Simulation summary

At the r²SCAN level, a Ca–Si defect pair (Ca_Al–Si_Al) in α-alumina in R-3c (charge state 0) shows a q_Bader(O) averaged over 3 atoms 1.5 Å from the defect center of -1.63 e, a q_Bader(O) averaged over 6 atoms 2.8 Å from the defect center of -1.64 e, a q_Bader(Al) averaged over 2 atoms 2.8 Å from the defect center of 2.51 e, a q_Bader(Al) averaged over 3 atoms 3.0 Å from the defect center of 2.51 e and a q_Bader(O) averaged over 2 atoms 4.6 Å from the defect center of -1.67 e.

At the r²SCAN on r²SCAN+rVV10 geometries level, an O atom (in C4H13N2O3Si; bonded to H and O; accepting an H bond from O, donating an H bond to O) of the adsorbed product of the step O-SiH(NMe2)2* + O3 → O-Si(NMe2)2(OOOH)* (earlier: SiH(NMe2)3 binds at O-H and loses NMe2 as HNMe2) on α-cristobalite SiO2(101) slab with single (Q3) silanols at a coverage of 4.9 nm⁻² (coverage = 0.61/nm2) (remark: the product may have lower forms; less sure, as electrons probably drifted into a level that the hole pulls down) shows a QTAIM charge of O in the presence of the core hole, including the hole's charge of -0.45 e and an adsorbate's uptake of Bader electrons in response to core ionisation (overstates the charge transfer) of 0.09.

At the r²SCAN on r²SCAN+rVV10 geometries level, a surface O atom (bonded to 3 La, and to Mo of the adsorbate; 0.3 Å above the adsorbate-free surface's top heavy atom) beside intact adsorbed MoO2Cl2 on unfunctionalized (0001) face of hexagonal La2O3 (coverage = 0.83/nm2) shows a Bader atomic charge q(O) in the electronic ground state of -1.22 e.

According to r²SCAN on r²SCAN+rVV10 geometries, a surface O atom (bonded to 3 Zr, and to Hf of the adsorbate; 0.8 Å below the adsorbate-free surface's top heavy atom) beside intact adsorbed HfCp(NMe2)3 on (-111)-oriented monoclinic ZrO2 after surface hydroxylation (4.5 × 10¹⁴ OH/cm² in bridging sites) (coverage = 0.75/nm2) (remark: partly dissociated, with a bond stretched by over 18%; at best metastable, as a reacted form is lower; a bond of the surface opens) has a Bader atomic charge q(O) in the electronic ground state of -1.36 e and a QTAIM charge of O in the presence of the core hole, including the hole's charge of -0.84 e.